{"formula": "Sc4C3", "sg": "I-43d", "xc": "Boltzmann equation in r2SCAN", "κ_l,avg (300 K, phonon BTE, r2SCAN) [W/mK]": 10.60, "300 K lattice thermal conductivity (LTC) in the lowest-κ direction from r2SCAN Boltzmann transport calculations [W/mK]": 10.60, "max/min LTC anisotropy at 300 K (DFT-r2SCAN + BTE)": 1.00, "average frequency-normalised phonon linewidth at 300 K (Boltzmann transport, r2SCAN) [%]": 1.04, "coherence fraction κ_C/(κ_P + κ_C) at 300 K from r2SCAN BTE calculations [%]": 7.31}
{"formula": "MgCd2Sb2", "sg": "P42/nmc", "case": "temperature: 300", "xc": "Boltzmann equation in r2SCAN+rVV10", "κ_l,avg (300 K, phonon BTE, r2SCAN) [W/mK]": 0.59, "300 K lattice thermal conductivity (LTC) in the lowest-κ direction from r2SCAN Boltzmann transport calculations [W/mK]": 0.46, "max/min LTC anisotropy at 300 K (DFT-r2SCAN + BTE)": 1.44, "mean relative phonon linewidth at 300 K (dispersion-corrected r2SCAN) [%]": 7.0, "relative coherence contribution to the lattice thermal conductivity at 300 K (dispersion-corrected r2SCAN) [%]": 39}
{"formula": "boron monoselenide", "sg": "R-3m, #166", "case": "temperature: 300", "xc": "Boltzmann equation in r2SCAN+rVV10", "κ_l,avg (300 K, phonon BTE, r2SCAN) [W/mK]": 78.07, "mean relative phonon linewidth at 300 K (dispersion-corrected r2SCAN) [%]": 0.1, "coherence fraction κ_C/(κ_P + κ_C) at 300 K from r2SCAN BTE calculations [%]": 0.10}
{"formula": "CuAuSiTe3", "sg": "P21, #4", "case": "temperature: 300", "xc": "Boltzmann equation in r2SCAN", "κ_l,avg (300 K, phonon BTE, r2SCAN) [W/mK]": 0.51, "300 K lattice thermal conductivity (LTC) in the lowest-κ direction from r2SCAN Boltzmann transport calculations [W/mK]": 0.46, "max/min LTC anisotropy at 300 K (DFT-r2SCAN + BTE)": 1.24, "average frequency-normalised phonon linewidth at 300 K (Boltzmann transport, r2SCAN) [%]": 6.20, "coherence fraction κ_C/(κ_P + κ_C) at 300 K from r2SCAN BTE calculations [%]": 18.45}
{"formula": "Al4Si4C7", "sg": "R-3m, #166", "case": "temperature: 300", "xc": "Boltzmann equation in r2SCAN", "κ_l,avg (300 K, phonon BTE, r2SCAN) [W/mK]": 69.90, "smallest principal value of the lattice thermal conductivity tensor at 300 K calculated with the r²SCAN functional [W/mK]": 43.61, "r2SCAN anisotropy ratio (max/min) of the lattice thermal conductivity κ_L at 300 K": 1.9, "mean relative phonon linewidth at 300 K (r2SCAN) [%]": 0.5, "coherence fraction κ_C/(κ_P + κ_C) at 300 K from r2SCAN BTE calculations [%]": 0.51}
{"formula": "Tl2Ca2Pb2Mg3Ge4S16", "sg": "I-42d, #122", "case": "temperature: 300", "xc": "Boltzmann equation in r2SCAN", "κ_l,avg (300 K, phonon BTE, r2SCAN) [W/mK]": 0.42, "300 K lattice thermal conductivity (LTC) in the lowest-κ direction from r2SCAN Boltzmann transport calculations [W/mK]": 0.41, "max/min LTC anisotropy at 300 K (DFT-r2SCAN + BTE)": 1.08, "mean relative phonon linewidth at 300 K (r2SCAN) [%]": 5.7, "r2SCAN coherence fraction κ_C/(κ_P + κ_C) at 300 K [%]": 69}
{"formula": "ZnBeO2", "sg": "I-42d", "case": "temperature: 300", "xc": "Boltzmann equation in r2SCAN", "κ_l,avg (300 K, phonon BTE, r2SCAN) [W/mK]": 26.73, "300 K lattice thermal conductivity (LTC) in the lowest-κ direction from r2SCAN Boltzmann transport calculations [W/mK]": 23.44, "max/min LTC anisotropy at 300 K (DFT-r2SCAN + BTE)": 1.21, "average frequency-normalised phonon linewidth at 300 K (Boltzmann transport, r2SCAN) [%]": 0.90, "coherence fraction κ_C/(κ_P + κ_C) at 300 K from r2SCAN BTE calculations [%]": 1.13}
{"formula": "MgGa2GeN4", "sg": "I-42m, #121", "case": "temperature: 300", "xc": "Boltzmann equation in r2SCAN", "κ_l,avg (300 K, phonon BTE, r2SCAN) [W/mK]": 91.35, "smallest principal value of the lattice thermal conductivity tensor at 300 K calculated with the r²SCAN functional [W/mK]": 91.0, "max/min LTC anisotropy at 300 K (DFT-r2SCAN + BTE)": 1.01, "average frequency-normalised phonon linewidth at 300 K (Boltzmann transport, r2SCAN) [%]": 0.41, "coherence fraction κ_C/(κ_P + κ_C) at 300 K from r2SCAN BTE calculations [%]": 0.13}
{"formula": "Pb4HfSn2TeO13", "sg": "P21, #4", "case": "temperature: 300", "xc": "Boltzmann equation in r2SCAN", "κ_l,avg (300 K, phonon BTE, r2SCAN) [W/mK]": 0.86, "300 K lattice thermal conductivity (LTC) in the lowest-κ direction from r2SCAN Boltzmann transport calculations [W/mK]": 0.81, "max/min LTC anisotropy at 300 K (DFT-r2SCAN + BTE)": 1.13, "mean relative phonon linewidth at 300 K (r2SCAN) [%]": 7.8, "r2SCAN coherence fraction κ_C/(κ_P + κ_C) at 300 K [%]": 71}
{"formula": "K2InAlSn4", "sg": "Cc, #9", "case": "temperature: 300", "xc": "Boltzmann equation in r2SCAN+rVV10", "κ_l,avg (300 K, phonon BTE, r2SCAN) [W/mK]": 1.11, "300 K lattice thermal conductivity (LTC) in the lowest-κ direction from r2SCAN Boltzmann transport calculations [W/mK]": 1.04, "max/min LTC anisotropy at 300 K (DFT-r2SCAN + BTE)": 1.18, "average frequency-normalised phonon linewidth at 300 K (Boltzmann transport, r2SCAN) [%]": 2.81, "coherence fraction κ_C/(κ_P + κ_C) at 300 K from r2SCAN BTE calculations [%]": 12.77}
{"formula": "rhombohedral Bi2Te3", "sg": "R-3m", "case": "temperature: 300", "expt.": "thermal conductivity 2 W/(m K) (300 K)", "xc": "Boltzmann equation in r2SCAN+rVV10", "κ_l,avg (300 K, phonon BTE, r2SCAN) [W/mK]": 1.72, "300 K lattice thermal conductivity (LTC) in the lowest-κ direction from r2SCAN Boltzmann transport calculations [W/mK]": 0.74, "max/min LTC anisotropy at 300 K (DFT-r2SCAN + BTE)": 2.97, "average frequency-normalised phonon linewidth at 300 K (Boltzmann transport, r2SCAN) [%]": 2.12, "coherence fraction κ_C/(κ_P + κ_C) at 300 K from r2SCAN BTE calculations [%]": 5.18}
{"formula": "KTaWSi4N8", "sg": "Pmm2, #25", "case": "temperature: 300", "xc": "Boltzmann equation in r2SCAN", "κ_l,avg (300 K, phonon BTE, r2SCAN) [W/mK]": 49.00, "smallest principal value of the lattice thermal conductivity tensor at 300 K calculated with the r²SCAN functional [W/mK]": 1.98, "r2SCAN anisotropy ratio (max/min) of the lattice thermal conductivity κ_L at 300 K": 36.9, "mean relative phonon linewidth at 300 K (r2SCAN) [%]": 0.8, "coherence fraction κ_C/(κ_P + κ_C) at 300 K from r2SCAN BTE calculations [%]": 0.99}